crystal	space group	theory	magnetization M [μB/atom]
Ca$_{7}$ZnF$_{16}$	Fm$\bar{3}$m	PBE0	0.0